compound	case	method	remark	result
a-InGaZnO4 (cooling rate 3 K/ps)	O atom (bonded to 1 In, 1 Ga and 1 Zn; 2.84 Å from the defect) at interstitial H (charge -1; as H on metal; nearest metals Zn at 1.7 Å, Zn at 1.9 Å, In at 2.2 Å, Ga at 2.7 Å and Ga at 3.1 Å)	LAK on r2SCAN geometries	such values missed their lab check; a learned potential made the glass; usually not the lowest form at this charge; includes a lasting rearrangement of the glass	electric quadrupole coupling constant C_Q of the O-17 nucleus 4.41 MHz
In-Ga-Zn oxide (amorphous, 3:1:1 metal atomic ratio)	O atom (neighbours Zn at 2.18 Å (which has 5 O), In at 2.18 Å (5 O), In at 2.19 Å (6 O), In at 2.41 Å (5 O); 3.36 Å from the defect) at an O vacancy holding one H (charge -1; as H on metal; the missing O was bonded to 3 In and 1 Ga; nearest metals Ga at 1.4 Å, In at 2.0 Å, In at 2.5 Å, In at 3.6 Å and Ga at 3.9 Å)	HSE06 on r2SCAN geometries	such values missed their lab check; a learned potential made the glass; metals trap two of the electrons, and in HSE06 such forms are almost never as stable as charge +1	electric quadrupole coupling constant C_Q of the O-17 nucleus -3.10 MHz; asymmetry parameter η of the electric field gradient tensor 0.26
In-Ga-Zn oxide (amorphous, 1:1:2 metal atomic ratio)	O atom (bonded to 1 In, 1 Ga and 2 Zn; 2.72 Å from the defect) at interstitial H (charge -1; as a hydroxyl; nearest metals In at 2.5 Å, In at 2.6 Å, Zn at 2.6 Å, Zn at 2.8 Å and In at 2.9 Å)	r²SCAN	such values missed their lab check; a learned potential made the glass; metals trap two of the electrons, and in HSE06 such forms are almost never as stable as charge +1	electric quadrupole coupling constant C_Q of the O-17 nucleus 2.30 MHz; asymmetry parameter η of the electric field gradient tensor 0.48
amorphous indium gallium oxide with an atomic In:Ga ratio of 1:5	O atom (bonded to 3 Ga at 1.85 to 1.96 Å) (the lower in coupling of 2 such), defect-free, quenched sample 1	r2SCAN with semicore states	such values missed their lab check; a learned potential made the glass	electric quadrupole coupling constant C_Q of the O-17 nucleus 4.81 MHz
In-Ga-Zn oxide (amorphous, 1:3:6 metal atomic ratio)	O atom (bonded to 1 In, 1 Ga and 1 Zn; 2.83 Å from the defect) at an O vacancy (charge 0; the missing O was bonded to 1 Ga and 2 Zn; nearest metals Zn at 1.6 Å, Ga at 1.6 Å, Zn at 2.2 Å, Zn at 2.6 Å and Ga at 3.3 Å)	HSE06 on r2SCAN geometries	such values missed their lab check; a learned potential made the glass	electric quadrupole coupling constant C_Q of the O-17 nucleus 4.64 MHz
amorphous indium zinc oxide with an atomic In:Zn ratio of 1:3	O atom (bonded to 1 In and 3 Zn; 3.53 Å from the defect) at an O vacancy holding two H (charge +2; as one H on metal and a hydroxyl; the missing O was bonded to 2 In and 2 Zn; nearest metals Zn at 1.8 Å, Zn at 2.3 Å, In at 2.5 Å, In at 2.6 Å and Zn at 2.8 Å)	HSE06 on r2SCAN geometries	such values missed their lab check; a learned potential made the glass	electric quadrupole coupling constant C_Q of the O-17 nucleus -2.72 MHz
amorphous gallium zinc oxide with an atomic Ga:Zn ratio of 2:1	O atom (bonded to 2 Ga and 2 Zn at 1.87 to 2.09 Å), defect-free, quenched sample 2	r²SCAN	such values missed their lab check; a learned potential made the glass	electric quadrupole coupling constant C_Q of the O-17 nucleus 3.49 MHz; asymmetry parameter η of the electric field gradient tensor 0.47
In-Ga-Zn oxide (amorphous, 4:2:3 metal atomic ratio)	O atom (bonded to 2 In, 1 Ga and 1 Zn; 2.70 Å from the defect) at interstitial H (charge -1; as H on metal; nearest metals Zn at 1.7 Å, In at 2.0 Å, Ga at 2.5 Å, Zn at 3.0 Å and In at 3.1 Å)	HSE06 on r2SCAN geometries	such values missed their lab check; a learned potential made the glass; usually not the lowest form at this charge; includes a lasting rearrangement of the glass	electric quadrupole coupling constant C_Q of the O-17 nucleus -2.86 MHz
amorphous In-Ga-Zn oxide (In:Ga:Zn = 10:1:1)	O atom (bonded to 4 In; 2.67 Å from the defect) at an O vacancy holding one H (charge +1; as H on metal; the missing O was bonded to 4 In; nearest metals In at 2.2 Å, In at 2.2 Å, In at 2.3 Å, In at 2.3 Å and In at 3.4 Å)	HSE06 on r2SCAN geometries	such values missed their lab check; a learned potential made the glass	electric quadrupole coupling constant C_Q of the O-17 nucleus -1.62 MHz
In-Ga-Zn oxide (amorphous, 2:1:1 metal atomic ratio)	O atom (bonded to 1 In, 1 Ga and 1 Zn; 2.47 Å from the defect) at an O vacancy holding one H (charge -1; as H on metal; the missing O was bonded to 2 Ga and 1 Zn; nearest metals Ga at 1.7 Å, Ga at 1.9 Å, Zn at 2.4 Å, Ga at 2.6 Å and Ga at 3.7 Å)	LAK on r2SCAN geometries	such values missed their lab check; a learned potential made the glass; the structure isn't a minimum in HSE06; metals trap two of the electrons, and in HSE06 such forms are almost never as stable as charge +1	electric quadrupole coupling constant C_Q of the O-17 nucleus 4.93 MHz
In-Ga-Zn oxide (amorphous, 1:1:4 metal atomic ratio)	O atom (bonded to 4 Zn; 3.17 Å from the defect) at interstitial H (charge +1; as a hydroxyl; nearest metals Zn at 2.3 Å, Zn at 2.4 Å, Zn at 2.4 Å, In at 2.5 Å and Zn at 2.6 Å)	LAK on r2SCAN geometries	such values missed their lab check; a learned potential made the glass; includes a lasting rearrangement of the glass; the sign means little, as η is near 1	electric quadrupole coupling constant C_Q of the O-17 nucleus -2.16 MHz
In-Ga-Zn oxide (amorphous, 1:2:1 metal atomic ratio)	O atom (bonded to 3 Ga; 3.13 Å from the defect) at an O vacancy (charge 0; the missing O was bonded to 2 Ga and 1 Zn; nearest metals Zn at 1.6 Å, Ga at 1.6 Å, Ga at 1.6 Å, Ga at 3.1 Å and Ga at 3.3 Å)	LAK on r2SCAN geometries	such values missed their lab check; a learned potential made the glass	electric quadrupole coupling constant C_Q of the O-17 nucleus 4.35 MHz